First-principles data

compound, symmetry, case, method, E_f [eV/atom]
orthorhombic intermetallic ScIn₅, Fmmm, -, r2SCAN meta-GGA, -0.3
tetragonal intermetallic Sr₂Ag₂In, P4/mbm, -, r2SCAN meta-GGA, -0.3
orthorhombic Ba₂CrO₄ (barium chromium oxide), Pnma, -, r2SCAN meta-GGA, -2.8
hexagonal NbLi₄Se₂Cl₃, P6̄m2, -, HSE06+D3, -1.8
monoclinic BaBiO3, C2/m, -, r2SCAN meta-GGA, -2.0
orthorhombic TaCu₃Te₂Se₂, Cmm2, -, r2SCAN+rVV10, -0.4
monoclinic NaTa₂Se₆ (sodium tantalum selenide), C2/m, -, r2SCAN meta-GGA, -0.9
monoclinic intermetallic Ba₂Pd₄GaSn, P2₁/m, -, r2SCAN+rVV10, -0.7
Sc2Ni, I4/mcm, -, DFT (PBE), -0.3
tetragonal VBO₄, I4̄, -, r2SCAN meta-GGA, -2.5
monoclinic MnCs₂P₂O₇, Cm, -, HSE06 hybrid DFT, -2.3
tetragonal YAl₂Ge (yttrium aluminum germanide), P4/mmm, -, r2SCAN meta-GGA, -0.4
SrHfN2, P4/nmm, -, r2SCAN meta-GGA, -1.6
monoclinic FeCoSeS₃, Pm, non-spin-polarized, r2SCAN meta-GGA, -0.4
cubic Cr₃GaC (chromium gallium carbide), Pm3̄m, -, r2SCAN meta-GGA, 0.0
hexagonal intermetallic U₂Hf, P6/mmm, -, r2SCAN meta-GGA, 0.1